Computed values

DFT-r2SCAN run on As2 Rh3 (P-4m2, No. 115) finished: DOS at the Fermi level = 0.47 per eV per atom